Simulation summary

[r²SCAN] Au3Cu/GaN (0001) metal-semiconductor junction: interface energy = 1.30 J/m²